First-principles data

Al7P3As4 (C2)
functional: PBE+D3
remark: doubtful: it includes the strain energy of another functional's geometry
enthalpy of formation: -0.55 eV atom⁻¹

monoclinic NbWS4 (No. 8), freestanding sheet, 1 layer
functional: PBE+D3(BJ)
enthalpy of formation: -0.94 eV atom⁻¹

InSb3Se4S2, sheet
functional: PET-OMAD-S (machine-learned potential)
enthalpy of formation: -0.32 eV atom⁻¹

trigonal ordered Mg0.5Zn0.5O (No. 156)
functional: PBEsol+D3(BJ)
enthalpy of formation: -2.16 eV atom⁻¹

Al4PAs2Sb (Pmm2)
functional: DFT-PBE
enthalpy of formation: -0.41 eV atom⁻¹

wurtzite BeO (P63mc)
functional: AM05
remark: doubtful: it includes the strain energy of another functional's geometry
enthalpy of formation: -2.67 eV atom⁻¹
expt.: formation enthalpy = -609.4 kJ/mol, or -3.158 eV/atom (bromellite, 298.15 K)

triclinic HfWO4 (No. 2)
functional: DFT-PBE
enthalpy of formation: -2.43 eV atom⁻¹

RuRh3 (Pm-3m)
functional: DFT-r2SCAN
enthalpy of formation: 0.04 eV atom⁻¹